Calculated properties

SiMe3Cl adsorbed on fluorinated monoclinic ZrO2(001), with 7.5 bridging F per nm², coverage 0.93 per nm², intact / ωB97M-V//r2SCAN+rVV10 (remark: not checked against measurements; at best metastable, as a reacted form is lower in r2SCAN+rVV10) / adsorption energy, defined as E(adsorbate/surface) − E(surface) − E(free adsorbate) -0.85 eV
amorphous In-Zn oxide (In:Zn = 5:1), O atom (bonded to 4 In; 3.19 Å from the defect) at interstitial H (charge +1; as a hydroxyl; nearest metals In at 2.6 Å, In at 2.7 Å, In at 2.8 Å, In at 2.9 Å and In at 3.1 Å) / r²SCAN (remark: such values missed their lab check; a learned potential made the glass) / ¹⁷O quadrupole coupling C_Q (eQV_zz/h) 2.24 MHz / ηQ 0.60
hydroxylated monoclinic HfO2(-111), with 2.3 terminal OH and 2.3 bridging OH per nm², Cl atom (bonded to In, and to Hf of the surface; one of 2 alike) of intact adsorbed InCl3, coverage 0.76 per nm² / r2SCAN ΔSCF on r2SCAN+rVV10 geometries (remark: not checked against measurements) / Cl 2p3/2 BE shift (reference: Cl attached to In in InCl3 vapor) -2.17 eV / Cl 2p3/2 BE shift, initial-state part (reference: Cl bonded to In in gas-phase InCl3) -0.93 eV / final-state term of ΔBE(Cl 2p3/2) vs. gas-phase InCl3 (reference Cl bonded to In) -1.24 eV
product complex of the gas-phase protolysis Sc(Me-amd)Cp2 + HCOOH → Sc(HCOO)Cp2 + HMe-amd, singlet; HMe-amd: N,N'-dimethylacetamidine, Me-amd: N,N'-dimethylacetamidinate / ωB97X-D3(BJ) / r(H–N) for the bond made in the reaction 1.02 Å / Mayer bond order for the hydrogen–nitrogen bond established in the course of the reaction 0.91
the gas-phase dissociation TiF4(CO)⁻ (in loosely held pieces) → TiF4⁻ + CO / ωB97M-V//ωB97X-D3(BJ) (remark: not checked against measurements) / fragmentation energy at 0 K 0.12 eV
amorphous phase of WO3, one He atom / rev-vdW-DF2 on r2SCAN+rVV10 geometries (remark: not checked against measurements; a learned potential made the glass; its cells are open ones, with large voids; in some cells the top is approximate, as no saddle converged, or counted from a lower form of the glass, or the barrier is only a lower bound for its path, or a lower path may be missing) / overall diffusion barrier along the optimal minimum-energy path (MEP) through the glass, referenced to the lowest-energy site (3-cell median) 0.02 eV
(2×1) O overlayer of 0.5 ML coverage on W(110), O in threefold hollows, recoil ejection of O from the surface, cell 1.13 nm², 0 K, highest O in the slab (3 O-W bonds to the surface) recoiling with 8.207 eV at 25° from the outward normal, azimuth random and open, single trajectory / r2SCAN molecular dynamics / max. O restoring force 5.35 eV/Å / O rise at F_max 0.72 Å / polar angle of the outgoing velocity as the O comes free 49 ° / E_kin,∥(O) on clearing the surface 0.39 eV / substrate kinetic energy as the oxygen atom escapes from the surface 0.20 eV / max atomic displacement (slab atoms, at the time of O escape) 0.15 Å
isolated platinum adatom on the (111) surface of rhodium subjected to 3% tensile biaxial strain / GGA-PBEsol (remark: not checked against measurements) / hopping barrier along the easiest diffusion direction 0.148 eV
missing oxygen atom near the interface of o-HfO2(100) on a-SiO2, 5.0 Å into the amorphous SiO2 from interface 1, total charge 0, reaction: Si-Si + a free H atom → Si• + H-Si, or a bridge of H / LC-ωPBE (remark: one path at one site in one model; an end point may not be fully relaxed; may include a change elsewhere in the stack; more than one step, with one saddle converged; the path dips below its end; not checked against measurements) / reverse reaction barrier 1.31 eV
aqueous oxidation of the Si-Ge bond of SiH2-Ge on an edge of a ten-atom cage cut from silicon and capped with H, as on a (100) face, with Si elsewhere (a cluster model of SiGe) by peracetic acid, concerted oxidation with 3 additional explicit waters, etchant concentration 1 mol L⁻¹ / ωB97M-V/SMD//B3LYP-D4 (remark: this method missed its lab check; a structure keeps a stray imaginary mode) / electronic energy of the transition state relative to the separated reactants (Ge-O forms, Si-O forms, Si-Ge breaks, O-O breaks and H transfer) 67.6 kJ/mol
zinc-blende ZnS (space group F-43m), Ag on Zn's site next to a vacancy of S, charge +1 / r²SCAN (remark: such values missed their lab check, which had only other elements) / initial-state S 2p core-level shift (CLS) in binding energy vs. pristine bulk, mean over 3 atoms 3.0 Å from the defect centre -0.04 eV / initial-state Zn 2p core-level shift (CLS) in binding energy vs. pristine bulk, mean over 3 atoms 3.6 Å from the defect centre 1.05 eV / initial-state S 2p core-level shift (CLS) in binding energy vs. pristine bulk, mean over 4 atoms 4.1 Å from the defect centre 0.55 eV / Zn 2p binding energy shift relative to defect-free bulk in the initial-state approximation (single atom 4.6 Å from the defect centre) 0.10 eV / initial-state Zn 2p core-level shift (CLS) in binding energy vs. pristine bulk, mean over 2 atoms 4.7 Å from the defect centre 0.10 eV / initial-state S 2p core-level shift (CLS) in binding energy vs. pristine bulk, mean over 3 atoms 5.0 Å from the defect centre 0.62 eV
bare Co(0001), C atom (in C5H16NSi2; bonded to 3 H and Si; one of 5 alike) of reacted SiMe3(NHSiMe3) (split into C5H16NSi2 (on Co) and CH3 (on Co)), coverage 0.68 per nm² / RPBE ΔSCF on r2SCAN+rVV10 geometries (remark: its lab check passed, but had no case like this; other products may be lower) / C 1s core-level binding energy (CLBE, Fermi-level reference, aligned to one measured peak) 283.77 eV
cubic diamond (C), substitutional silver impurity, total spin moment of 1 μB in the +2 charge state and 2 μB in the +1 charge state / HSE06 + one-dimensional multiphonon theory (remark: the spin is unsure; the carrier changes its orbital on the way; from an extrapolated curve; such values missed their lab check badly, and real capture can be far faster) / σp(T = 300 K) for direct multiphonon capture of a hole at a defect of charge +1 7.6e-19 cm² / σp(T = 150 K) for direct multiphonon capture of a hole at a defect of charge +1 5.3e-20 cm² / σp(T = 450 K) for direct multiphonon capture of a hole at a defect of charge +1 2.8e-18 cm² / direct multiphonon hole capture coefficient at 300 K for the defect in charge state +1 1.1e-11 cm³/s / local Arrhenius activation energy of the cross-section for capturing a hole at charge +1, near 300 K 0.09 eV
amorphous phase of In-Ga-Zn-O with 5:1:6 cation stoichiometry, O atom (neighbours Zn at 2.01 Å (which has 4 O), Zn at 2.03 Å (4 O), In at 2.04 Å (5 O), In at 2.18 Å (6 O)), pristine, quenched model 7, 1 eV broadening, energies calibrated against the measured ZnO peak / LAK with a full core hole on r2SCAN geometries (remark: such values missed their lab check; a learned potential made the glass) / oxygen K-edge photoabsorption onset (defined by σ reaching 0.25 Mb) 531.71 eV / normalized first moment of the O K-edge XAS spectrum over 528–548 eV 538.43 eV / energy of the 1st of 3 peaks in the oxygen K-edge X-ray absorption spectrum 533.8 eV / E_peak (O K-edge XAS, 2nd of 3 peaks) 539.2 eV / E_peak (O K-edge absorption, peak 3 of 3) 541.9 eV
bilayer of α-In2Se3-type In2Te3 (fourfold side down) in AbBcA CaAbC stacking, stacking order: bottom → top, anions: uppercase / r2SCAN+rVV10 (remark: not checked against measurements; rough, as the gap is nearly or fully closed; a layer's own planes slip at some shifts, so it may keep its form only by symmetry) / top of the valence band at 0.29 of the distance from Γ to M referred to the vacuum level above -5.794 eV / fraction of the VBM state localized on layer 1 from the bottom 0.00 % / fraction of the VBM state localized on layer 2 from the bottom 100 % / CBM energy at the M point referenced to the top-surface vacuum level -5.691 eV / layer-projected weight of the conduction band minimum (CBM) on layer 1 from the bottom 93 % / layer-projected weight of the conduction band minimum (CBM) on layer 2 from the bottom 7 %
a free-standing (001) film of 6 cation layers cut from polar orthorhombic (Pca21) ZrO2, polar axis c, 1×2 cell, with 2 × (OH⁻ added on the positive face and H⁺ added on the negative face), doped with 1 Nb for Zr and 1 N for O per 53 Å² cell, dopants in the outermost cation layer at the polarization's negative face / r2SCAN on r2SCAN+rVV10 geometries (remark: not checked against measurements) / Nb substitution energy, monoclinic NbON consumed and monoclinic ZrO2 produced -0.774 eV per Nb
MoCl5 adsorbed on a free monolayer of MoS2, with one top S in 16 missing, coverage 0.72 per nm², reacted: split into MoCl4 (unbound) and Cl (on Mo), 1 Mo-Cl bond opened / HSE06-D3//r2SCAN+rVV10 (remark: not checked against measurements; other products may be lower) / energy change on reactive adsorption of the gas-phase molecule (negative if exothermic) -2.41 eV
one copper atom adsorbed on a 1T-phase ZrS2 monolayer / r2SCAN+rVV10 (remark: may depend on the cell and k-mesh) / minimum adatom–S distance in the ground-state adsorption geometry 2.20 Å / height h at the preferred adsorption site, above the top atom of the clean surface 0.47 Å / Bader charge in the ground-state adsorption site 0.49 e / absolute Hirshfeld spin moment of the adatom at its most stable site 0.00 Bohr magnetons
gas-phase dissociative ionization e⁻ + YH(OiPr)2 → YH(OiPr)⁺ + OiPr + 2 e⁻ / B2GP-PLYP-D3(BJ)//ωB97X-D3(BJ) (remark: not checked against measurements) / thermodynamic energy threshold E_thr at 0 K 10.68 eV
the gas-phase abstraction Mo(PhEt)2 + CH3 → Mo(cyclo[C(CHCH3)CHCHCHCHCH])(PhEt) + CH4, PhEt: ethylbenzene / ωB97X-D3(BJ) / activation entropy ΔS‡ at 298 K and 1 bar for the doublet pathway from isolated reactants -133.1 J/(mol K) / vibrational zero-point component of Δ‡H on the doublet PES referenced to the separated reactants -2.7 kJ mol⁻¹
reactant complex (RC) of the protolysis MoBr4(g) + HCOOH(g) → Mo(HCOO)Br3(g) + HBr(g), in the S = 1 spin state / r2SCAN-D4//ωB97X-D3(BJ) (remark: not checked against measurements) / enthalpy relative to the separated reactants at 298 K -56.8 kJ mol⁻¹
wurtzite ZnO(0001) film sandwiched between Hf-terminated HfN(111) electrodes under short-circuit conditions, single-domain model, film thickness of 8 cation planes, HfN (rock salt) epitaxially strained to the film / r2SCAN+rVV10 (remark: the same calculation in HSE06 missed its lab check; an interface reacted; sensitive to the k-mesh; a band edge is near the Fermi level in r2SCAN+rVV10, so carriers may spill into the film) / electron barrier height for polarization directed away from the interface -0.08 eV / electron Schottky barrier height with polarization pointing toward the interface -0.24 eV / p-type Schottky barrier with polarisation pointing away from the interface 1.26 eV / hole injection barrier at the electrode to which the polarization points 1.43 eV
gaseous TaCl3(OiPr), name: trichloro(isopropoxo)tantalum / binary-encounter-Bethe (BEB) theory on G0W0 levels//ωB97X-D3(BJ) (remark: not checked against measurements) / ionization rate constant Kiz for Maxwellian electrons at Te = 2 eV 7.1e-16 m³/s / ionization rate constant Kiz for Maxwellian electrons at Te = 3 eV 5.2e-15 m³/s / ionization rate constant Kiz for Maxwellian electrons at Te = 5 eV 3.4e-14 m³/s / ionization rate constant Kiz for Maxwellian electrons at Te = 10 eV 1.8e-13 m³/s
gaseous MoCl5(NH2), name: amidopentachloromolybdenum / G0W0@ωB97X-D3(BJ)//ωB97X-D3(BJ) (remark: not checked against measurements) / electron binding energy of occupied level 1, numbered downward from the highest with degenerate levels taken together 10.6 eV / electron binding energy of occupied level 2, numbered downward from the highest with degenerate levels taken together 10.9 eV / electron binding energy of occupied level 3, numbered downward from the highest with degenerate levels taken together 11.2 eV / electron binding energy of occupied level 4, numbered downward from the highest with degenerate levels taken together 11.4 eV / electron binding energy of occupied level 5, numbered downward from the highest with degenerate levels taken together 12.0 eV / electron binding energy of occupied level 6, numbered downward from the highest with degenerate levels taken together 12.9 eV